First-principles data

ordered In0.25Ga0.75As (P-43m, #215), Tb on the In site, at the allowed chemical potentials that minimize its formation energy by r2SCAN+rVV10 with HSE06 band edges -> formation energy with Fermi level at valence band top (charge +1) 2.94 eV, formation energy with Fermi level at valence band top (charge 0) 2.40 eV
Bi2Se (P-3m1), (01-12) surface, ending in Bi over Bi and Se by r2SCAN+rVV10 -> surface energy 0.55 J/m²
Ti(SeO3)2 (P2_1/c, #14), Nb on the Ti site by HSE (remark: further charges may be stable) -> transition level above valence band (+1/0) 3.40 eV, transition level below conduction band (+1/0) 0.63 eV
monoclinic FeNbO4 (P2/c), (010) surface, ending in 2 O over Fe by r2SCAN+U -> tensile surface stress averaged over directions 2.0 N/m
Y8SiTe4Se3(0001) surface (R-3m, #166), terminated by 4 Te, with 4 Y beneath by r2SCAN+rVV10 -> work function 5.45 eV
orthorhombic LaS2(201) surface, S-terminated, with S and 2 S beneath, from the bulk band edges by r²SCAN -> ionization energy 4.72 eV
ZnAlSbTe (R3m), N on Te's site, in the growth that favours it most by r2SCAN+rVV10 with HSE06 band edges -> formation energy with Fermi level at valence band top (charge 0) 3.83 eV, formation energy with Fermi level at valence band top (charge -1) 3.88 eV
InTa0.35Nb0.65O4 (P2/c, #13), randomly substituted solid solution by r²SCAN -> formation energy -2.55 eV per atom